Calculated properties

Calculations on Bi substituting for Ge in LiGeTaO5 [C2/c] (1 in 4) with rSCAN yield a net spin moment of the cell of 1 μB and a largest spin moment on one atom of 0.210 μB. With DFT (PBEsol), we obtain for a neutral Mg vacancy (6-fold site) in Mg3Al2N4 [C2/c] (36-atom cell) (remark: doubtful: the moment doesn't fit the electron count, so bands are partly filled on this k-mesh) a net spin moment of the cell of 0.701 μB and a largest spin moment on one atom of 0.084 μB. With DFT (PBEsol), we obtain for Sb substituting for S (site 2 of 3) in K3Na3B2S6 [P-1] (1 in 12) a net spin moment of the cell of 1 μB and a largest spin moment on one atom of 0.287 μB. Calculations on a neutral As vacancy in Al2PAs [P3m1] (36-atom cell) with revPBE+D3 (remark: doubtful) yield a net spin moment of the cell of 0.331 μB and a largest spin moment on one atom of 0.065 μB. Calculations on a substitutional Ba impurity at the La site (BaLa) (site 2 of 2) in lithium lanthanum gold oxide LiLa4AuO8 [Cmmm, no. 65] (1 in every 8 substituted) with DFT (PBEsol) (remark: doubtful) yield a net spin moment of the cell of 0.995 μB. With DFT (LDA), we obtain for a neutral Sc-on-Cd antisite defect (ScCd) in cadmium scandium oxide CdSc2O4 [Fd-3m, no. 227] (28-atom supercell) (remark: doubtful) a net spin moment of the cell of 0.000 μB and a largest spin moment on one atom of 0.000 μB. Calculations on a neutral P vacancy (next to 2 Al and 2 Ga) in Ga4AlP5 [Imm2] (30-atom cell) with hybrid DFT (HSE06) (remark: doubtful) yield a net spin moment of the cell of 0.500 μB and a largest spin moment on one atom of 0.078 μB. With DFT (PBE), we obtain for a neutral Li interstitial in WMoSeTe3 [P3m1] (24-atom cell) (remark: doubtful) a net spin moment of the cell of 0.000 μB and a largest spin moment on one atom of 0.000 μB. Calculations on O substituting for F in wurtzite LiF [P63mc] (1 in 18) with r²SCAN+D3(BJ) yield a net spin moment of the cell of 1 μB and a largest spin moment on one atom of 0.516 μB. With DFT (LDA), we obtain for a neutral Zn vacancy defect (VZn) in ordered Mg0.5Zn0.5O [R-3m, no. 166] (-1.5% equibiaxial strain in (0001) ∥ cubic {111}, supercell size: 28 atoms) a net spin moment of the cell of 1.907 μB and a largest spin moment on one atom of 0.156 μB. Calculations on a neutral P vacancy (site 1 of 2) in Al5P2As3 [Cm] (30-atom cell) with DFT (PBEsol) (remark: doubtful) yield a net spin moment of the cell of 0.333 μB and a largest spin moment on one atom of 0.023 μB. With DFT (PBE), we obtain for a neutral Sr vacancy defect (VSr) in LiSr3SbO6 [R-3c, no. 167] (44-atom supercell) a net spin moment of the cell of 2 μB and a largest spin moment on one atom of 0.124 μB.